First-principles data

r2SCAN meta-GGA run on Al6Ga2Fe (P-62m) finished: spin polarization of the current (negative for minority spin) = 0.00 %, ωp,min over all directions = 2.91 eV, maximum directional plasma frequency ωp,max = 7.32 eV, ρλ product = 17.4 10⁻¹⁶ Ω m², product of bulk resistivity and mean free path along the most favourable axis = 8.1 10⁻¹⁶ Ω m², worst-axis ρλ product = 41.3 10⁻¹⁶ Ω m²
r2SCAN meta-GGA run on Cu2Y (Imma) finished: spin polarization of the current (negative for minority spin) = 0.00 %, ωp,min over all directions = 3.47 eV, maximum directional plasma frequency ωp,max = 5.23 eV, ρλ product = 14.1 10⁻¹⁶ Ω m², product of bulk resistivity and mean free path along the most favourable axis = 10.4 10⁻¹⁶ Ω m², worst-axis ρλ product = 19.6 10⁻¹⁶ Ω m²
r2SCAN meta-GGA run on Ni3Co7 (Amm2) finished: spin polarization of the current (negative for minority spin) = 77 %, ωp,min over all directions = 6.20 eV, maximum directional plasma frequency ωp,max = 6.23 eV, ρλ product = 8.9 10⁻¹⁶ Ω m², product of bulk resistivity and mean free path along the most favourable axis = 7.8 10⁻¹⁶ Ω m², worst-axis ρλ product = 9.5 10⁻¹⁶ Ω m²
r2SCAN meta-GGA run on Al5Cu6 (Cmmm) finished: spin polarization of the current (negative for minority spin) = 0.00 %, ωp,min over all directions = 5.89 eV, maximum directional plasma frequency ωp,max = 6.88 eV, ρλ product = 13.5 10⁻¹⁶ Ω m², product of bulk resistivity and mean free path along the most favourable axis = 10.9 10⁻¹⁶ Ω m², worst-axis ρλ product = 15.3 10⁻¹⁶ Ω m²
r2SCAN meta-GGA run on NbNiAl (Amm2) finished: spin polarization of the current (negative for minority spin) = 11 %, ωp,min over all directions = 1.74 eV, maximum directional plasma frequency ωp,max = 2.64 eV, ρλ product = 19.2 10⁻¹⁶ Ω m², product of bulk resistivity and mean free path along the most favourable axis = 14.8 10⁻¹⁶ Ω m², worst-axis ρλ product = 32.3 10⁻¹⁶ Ω m²
r2SCAN meta-GGA run on Hf2PtCu (P21/m) finished: spin polarization of the current (negative for minority spin) = 0.00 %, ωp,min over all directions = 2.56 eV, maximum directional plasma frequency ωp,max = 3.49 eV, ρλ product = 19.2 10⁻¹⁶ Ω m², product of bulk resistivity and mean free path along the most favourable axis = 15.8 10⁻¹⁶ Ω m², worst-axis ρλ product = 23.6 10⁻¹⁶ Ω m²
r2SCAN meta-GGA run on Al5Ni2Nd (Immm) finished: spin polarization of the current (negative for minority spin) = 0.00 %, ωp,min over all directions = 4.55 eV, maximum directional plasma frequency ωp,max = 5.26 eV, ρλ product = 15.1 10⁻¹⁶ Ω m², product of bulk resistivity and mean free path along the most favourable axis = 13.2 10⁻¹⁶ Ω m², worst-axis ρλ product = 17.7 10⁻¹⁶ Ω m²
r2SCAN meta-GGA run on PaFeAl (C2/m) finished: spin polarization of the current (negative for minority spin) = 0.00 %, ωp,min over all directions = 2.01 eV, maximum directional plasma frequency ωp,max = 2.53 eV, ρλ product = 28.2 10⁻¹⁶ Ω m², product of bulk resistivity and mean free path along the most favourable axis = 23.5 10⁻¹⁶ Ω m², worst-axis ρλ product = 33.4 10⁻¹⁶ Ω m²
r2SCAN meta-GGA run on RhMnSi (Pnma) finished: spin polarization of the current (negative for minority spin) = 51 %, ωp,min over all directions = 3.06 eV, maximum directional plasma frequency ωp,max = 3.52 eV, ρλ product = 23.4 10⁻¹⁶ Ω m², product of bulk resistivity and mean free path along the most favourable axis = 19.8 10⁻¹⁶ Ω m², worst-axis ρλ product = 27.7 10⁻¹⁶ Ω m²
r2SCAN meta-GGA run on Al8Cu4Lu (I4/mmm) finished: spin polarization of the current (negative for minority spin) = 0.00 %, ωp,min over all directions = 4.43 eV, maximum directional plasma frequency ωp,max = 4.61 eV, ρλ product = 17.2 10⁻¹⁶ Ω m², product of bulk resistivity and mean free path along the most favourable axis = 15.9 10⁻¹⁶ Ω m², worst-axis ρλ product = 17.8 10⁻¹⁶ Ω m²
r2SCAN meta-GGA run on W5Mo4 (I4/mmm) finished: spin polarization of the current (negative for minority spin) = 0.00 %, ωp,min over all directions = 7.18 eV, maximum directional plasma frequency ωp,max = 7.59 eV, ρλ product = 8.4 10⁻¹⁶ Ω m², product of bulk resistivity and mean free path along the most favourable axis = 7.8 10⁻¹⁶ Ω m², worst-axis ρλ product = 8.8 10⁻¹⁶ Ω m²
r2SCAN meta-GGA run on Zn2Cu3La2 (Cmcm) finished: spin polarization of the current (negative for minority spin) = 0.00 %, ωp,min over all directions = 3.04 eV, maximum directional plasma frequency ωp,max = 3.96 eV, ρλ product = 16.6 10⁻¹⁶ Ω m², product of bulk resistivity and mean free path along the most favourable axis = 12.9 10⁻¹⁶ Ω m², worst-axis ρλ product = 19.9 10⁻¹⁶ Ω m²
r2SCAN meta-GGA run on Rh3LaSi2 (Imma) finished: spin polarization of the current (negative for minority spin) = 0.00 %, ωp,min over all directions = 2.03 eV, maximum directional plasma frequency ωp,max = 3.34 eV, ρλ product = 39.9 10⁻¹⁶ Ω m², product of bulk resistivity and mean free path along the most favourable axis = 27.6 10⁻¹⁶ Ω m², worst-axis ρλ product = 59.7 10⁻¹⁶ Ω m²
r2SCAN meta-GGA run on Al7Mg6 (R-3m) finished: spin polarization of the current (negative for minority spin) = 0.00 %, ωp,min over all directions = 5.35 eV, maximum directional plasma frequency ωp,max = 7.01 eV, ρλ product = 11.4 10⁻¹⁶ Ω m², product of bulk resistivity and mean free path along the most favourable axis = 10.1 10⁻¹⁶ Ω m², worst-axis ρλ product = 15.0 10⁻¹⁶ Ω m²
r2SCAN meta-GGA run on CoCeSi (P4/nmm) finished: spin polarization of the current (negative for minority spin) = -34 %, ωp,min over all directions = 2.28 eV, maximum directional plasma frequency ωp,max = 3.29 eV, ρλ product = 17.2 10⁻¹⁶ Ω m², product of bulk resistivity and mean free path along the most favourable axis = 14.2 10⁻¹⁶ Ω m², worst-axis ρλ product = 29.8 10⁻¹⁶ Ω m²
r2SCAN meta-GGA run on Zn5Rh6Mn (Cmmm) finished: spin polarization of the current (negative for minority spin) = 0.00 %, ωp,min over all directions = 3.23 eV, maximum directional plasma frequency ωp,max = 4.15 eV, ρλ product = 14.9 10⁻¹⁶ Ω m², product of bulk resistivity and mean free path along the most favourable axis = 11.2 10⁻¹⁶ Ω m², worst-axis ρλ product = 18.3 10⁻¹⁶ Ω m²